Simulation summary

We ran transition-state theory on PBEsol on a single Ni adatom at a close-packed step of Ta(110) (remark: the same calculation in r2SCAN+rVV10 missed its lab check on barriers) and found that its hop frequency per pathway along the bottom of the step at 25 °C is 6400 s⁻¹, its hop frequency per pathway along the bottom of the step at 100 °C is 350000 s⁻¹, its hop frequency per pathway along the bottom of the step at 250 °C is 3.4e+07 s⁻¹ and its hop frequency per pathway along the bottom of the step at 400 °C is 4.2e+08 s⁻¹.
We ran transition-state theory on RPBE with r2SCAN+rVV10's prefactor on a single Mn adatom at an A step (with a square microfacet) of Ir(111) (remark: the same calculation in r2SCAN+rVV10 missed its lab check on barriers) and found that its hop frequency per pathway along the bottom of the step at 25 °C is 1300 s⁻¹, its hop frequency per pathway along the bottom of the step at 100 °C is 110000 s⁻¹, its hop frequency per pathway along the bottom of the step at 250 °C is 1.7e+07 s⁻¹ and its hop frequency per pathway along the bottom of the step at 400 °C is 2.9e+08 s⁻¹.
We ran transition-state theory on RPBE with PBEsol's prefactor on a single Ru adatom at an A step (with a square microfacet) of Hf(0001) (remark: the same calculation in r2SCAN+rVV10 missed its lab check on barriers; the slab's magnetism may be an artefact) and found that its hop frequency per pathway along the bottom of the step at 25 °C is 0.0084 s⁻¹, its hop frequency per pathway along the bottom of the step at 100 °C is 7.3 s⁻¹, its hop frequency per pathway along the bottom of the step at 250 °C is 16000 s⁻¹ and its hop frequency per pathway along the bottom of the step at 400 °C is 1.2e+06 s⁻¹.
When a single Hf atom adsorbed at the B step edge (triangular microfacet) of Cu(111) is calculated with transition-state theory on RPBE with r2SCAN+rVV10's prefactor (remark: the same calculation in r2SCAN+rVV10 missed its lab check on barriers; the adatom is metastable, as it's lower once it enters or rearranges the surface), the hop frequency per pathway along the bottom of the step at 25 °C is 7.1e+08 s⁻¹, the hop frequency per pathway along the bottom of the step at 100 °C is 3.3e+09 s⁻¹, the hop frequency per pathway along the bottom of the step at 250 °C is 1.9e+10 s⁻¹ and the hop frequency per pathway along the bottom of the step at 400 °C is 5.1e+10 s⁻¹.